Task: estimate the r2SCAN+rVV10 result for the reaction Co* + 2 Cl* + CO(g) → CoCl2(CO)(g) at the added Co atom (originally bonded to 4 Cl) on CoCl2(10-14) with one added CoCl2 unit (1.49 nm² supercell) (remark: not checked against measurements; another spin state is close in energy).
Answer: energy of the overall reaction per atom removed 0.62 eV

Q: What does RPBE//r2SCAN+rVV10 give for the etch reaction AlF3(s) + pyridine(g) → AlF3(py)(g) (py = pyridine) of bulk AlF3 (R-3c) (remark: only r2SCAN+rVV10 has a lab check's verdict)?
A: The energy of the overall reaction per atom removed is 0.28 eV.

Task: estimate the r2SCAN+rVV10 result for the reaction La* + 3 F* + pyridine(g) → La vacancy + LaF3(py)(g) (py = pyridine) at a top La atom (originally bonded to 9 F) on (0001) facet of LaF3 (1.33 nm² supercell) (remark: not checked against measurements).
Answer: energy of the overall reaction per atom removed 5.24 eV

Task: estimate the rev-vdW-DF2//r2SCAN+rVV10 result for the etch reaction MgCl2(s) + 2 Hhfac(g) → Mg(hfac)2(g) + 2 HCl(g) of bulk MgCl2 crystal (R-3m) (remark: only r2SCAN+rVV10 has a lab check's verdict).
Answer: energy of the overall reaction per atom removed 1.05 eV

Q: What does HSE06-D3(BJ)//r2SCAN+rVV10 give for the reaction Ga* + 3 F* + 3 C2H6(g) → Ga vacancy + Ga(C2H5)3(g) + 3 HF(g) at a top Ga atom (originally bonded to 3 F and 2 O) on surface-fluorinated β-Ga2O3(010), 11.6 F nm⁻² (1.37 nm² supercell) (remark: r2SCAN+rVV10 missed its lab check on which materials etch; the surface is metastable, as it has a lower form)?
A: The energy of the overall reaction per atom removed is 7.24 eV.

Q: What does RPBE//r2SCAN+rVV10 give for the reaction Y* + 3 HCl(g) + 2 CO(g) → Y vacancy holding 3 H + YCl3(CO)2(g) at a top Y atom (originally bonded to 5 O) on clean bixbyite Y2O3(111) (1.94 nm² supercell) (remark: not checked against measurements)?
A: The energy of the overall reaction per atom removed is -1.51 eV.

Task: estimate the ωB97M-V//r2SCAN+rVV10 result for the reaction Zr* + 4 F* + 2 PMe3(g) → ZrF4(PMe3)2(g) at the added Zr atom (originally bonded to 6 F) on β-ZrF4(100) with one added ZrF4 unit (1.54 nm² supercell) (remark: not checked against measurements).
Answer: energy of the overall reaction per atom removed 0.47 eV

Task: estimate the r2SCAN+rVV10 result for the etch reaction CuCl2(s) + HBr(g) → CuClBr(g) + HCl(g) of bulk CuCl2 crystal (C2/m).
Answer: energy of the overall reaction per atom removed 1.80 eV

Task: estimate the HSE06-D3(BJ)//r2SCAN+rVV10 result for the etch reaction InF3(s) + 3 HI(g) → InI3(g) + 3 HF(g) of bulk InF3 crystal (R-3c) (remark: only r2SCAN+rVV10 has a lab check's verdict).
Answer: energy of the overall reaction per atom removed 0.06 eV

Q: What does r2SCAN+rVV10 give for the reaction Zr* + 4 F* + 2 pyridine(g) → Zr vacancy + ZrF4(py)2(g) (py = pyridine) at a top Zr atom (originally bonded to 6 F) on β-ZrF4(-111) (1.80 nm² cell) (remark: not checked against measurements)?
A: The energy of the overall reaction per atom removed is 0.59 eV.

Task: estimate the rev-vdW-DF2//r2SCAN+rVV10 result for the reaction Zn* + 2 F* + CH4(g) → Zn vacancy + ZnF(CH3)(g) + HF(g) at a top Zn atom (originally bonded to 5 F) on (110) facet of ZnF2 (1.65 nm² supercell) (remark: r2SCAN+rVV10 missed its lab check on which materials etch).
Answer: energy of the overall reaction per atom removed 3.64 eV

Task: estimate the r2SCAN+rVV10 result for the reaction Zr* + 4 F* + HCl(g) → Zr vacancy + ZrF3Cl(g) + HF(g) at a top Zr atom (originally bonded to already come out onto the surface, 6.4 Å from its site, and has 6 F) on fluorinated (-111) facet of m-ZrO2 carrying 18.0 F per square nanometre (rebuilt surface structure, A_cell = 1.33 nm²) (remark: this method missed its lab check on which materials etch; the surface has many rebuilt forms, and lower ones may exist; the surface is metastable, as it has a lower form).
Answer: energy of the overall reaction per atom removed 2.72 eV